Calculated properties

ordered Ca$_{0.5}$Sr$_{0.5}$O$_2$ in I422, tetragonal, ε_[001] = +1.5%, uniaxial by CHGNet 0.3.0 (machine-learned potential) → elastic strain energy 1.478 meV atom⁻¹, tension-positive uniaxial stress 2.456 GPa
HfO$_2$ in P4$_2$/nmc, tetragonal, ε_[001] = -1%, uniaxial by PET-OMAD-S (machine-learned potential) → elastic strain energy 0.947 meV atom⁻¹, tension-positive uniaxial stress -2.915 GPa
GaCuBr$_4$, ultrathin sheet, under an in-plane biaxial strain of +2% by MACE-MPA-0 (machine-learned potential) → elastic strain energy 3.454 meV atom⁻¹, mean in-plane 2D stress (positive = tensile) 0.601 N/m
Al2PAs in R3m, +3% uniaxial strain along [0001], other dimensions held by r²SCAN → elastic strain energy 9.634 meV atom⁻¹, tension-positive uniaxial stress 4.726 GPa
TiHfN in Cmmm, orthorhombic, -3% biaxial strain in (010), no Poisson relaxation by PET-OMat-S (machine-learned potential) → elastic strain energy 39.26 meV atom⁻¹, mean in-plane stress σ$_∥$ (positive = tensile) -16.10 GPa
wurtzite HgS in P63mc, -2.4% uniaxial strain along [11-20] by PET-MAD-S 1.6 (machine-learned potential) → elastic strain energy 1.793 meV atom⁻¹, tension-positive uniaxial stress -0.883 GPa
Ga2Al4PAs5 in P3m1, +2.4% shear strain between [0001] and [1-100] by PBEsol+D3(BJ) → elastic strain energy 1.267 meV atom⁻¹, shear stress τ 0.768 GPa
Ti$_2$SrBaO$_6$ in R3m, rhombohedral, -2.4% isotropic strain within the (0001) plane by PBE → elastic strain energy 15.81 meV atom⁻¹, mean in-plane stress σ$_∥$ (positive = tensile) -8.278 GPa
4H-SnS$_2$ in P6$_3$mc, hexagonal, +1.6% isotropic strain within the (0001) plane by PBE+D3(BJ) → elastic strain energy 5.114 meV atom⁻¹, mean in-plane stress σ$_∥$ (positive = tensile) 2.205 GPa
indium gallium aluminum arsenide In2GaAlAs4 in Cm, No. 8, +1.5% shear deformation between [100] and [010] by PBE → elastic strain energy 0.459 meV atom⁻¹, shear stress τ 0.369 GPa
Ni$_2$Co$_3$Si$_{10}$ in Immm, orthorhombic, -3% biaxial strain in (100), no Poisson relaxation by GFN1-xTB (tight binding) → elastic strain energy 25.75 meV atom⁻¹, mean in-plane stress σ$_∥$ (positive = tensile) -10.77 GPa
Ge5SSeTe3 in Cm, +3% uniaxial strain along [010] by r²SCAN → elastic strain energy 4.666 meV atom⁻¹, tension-positive uniaxial stress 1.960 GPa